Calculated properties

CuGeI2 (P-3m1) | r²SCAN+rVV10 | volume per atom: 29.9 A^3/atom
CaPdSb (Pnma) | DFT-PBE | magnetization M: 0.00 μB per atom
LiPtSb (F-43m) | DFT (r2SCAN) | calculated density: 9.30 g/cm3 | E_hull (compound itself excluded from the hull): 7 meV atom⁻¹ | cohesive energy per atom: 3.93 eV/atom | D(E_F): 0.45 per eV per atom
AgC₂LiO₆ (P-1) | r²SCAN+D4 | formation energy from the elements: -1.26 eV/atom
AgAl₂Y (R-3m) | DFT (r2SCAN) | volume per atom: 19.5 A^3/atom
Y3CuC4 (Immm) | DFT-PBE | calculated density: 5.48 g/cm3 | E_hull (compound itself excluded from the hull): 110 meV atom⁻¹ | cohesive energy per atom: 6.14 eV/atom | D(E_F): 0.34 per eV per atom
AuSr (Fm-3m) | DFT (r2SCAN) | calculated density: 7.39 g/cm3 | cohesive energy per atom: 3.32 eV/atom | D(E_F): 1.038 per eV per atom
P₅Y (P2₁/m) | DFT (r2SCAN) | computed Kane energy at the minimum direct band gap: 0.48 eV